1. Sr2Cu2TeO6Br2 in P21/c: r2SCAN Neel temperature 56 K, mean field temperature 156 K, Curie Weiss temperature -144 K, magnon bandwidth 90 meV, fastest magnon speed 30 km/s